Au₃Pd₄Mn [I4/mmm]
functional: r2SCAN
net magnetic moment: 0.00 μB per atom